Computed values

crystal; space group; method; result
Ba₄IrSe; C2/m; r2SCAN+rVV10; "average net Bader charge per Ba atom 0.86 e; average net Bader charge per Ir atom -2.00 e; average net Bader charge per Se atom -1.46 e"
Sc2Ni8P; Amm2; r²SCAN; "average net Bader charge per Sc atom 1.67 e; average net Bader charge per Ni atom -0.34 e; average net Bader charge per P atom -0.66 e"
Rb₂CdNpO₆; Fm3̄m; r²SCAN; "average net Bader charge per Rb atom 0.86 e; average net Bader charge per Cd atom 1.40 e; average net Bader charge per Np atom 2.90 e; average net Bader charge per O atom -1.00 e"
Sr₂Ca₃Ga₅Si₅; P6̄m2; r²SCAN; "average net Bader charge per Sr atom 1.34 e; average net Bader charge per Ca atom 1.37 e; average net Bader charge per Ga atom -0.46 e; average net Bader charge per Si atom -0.89 e"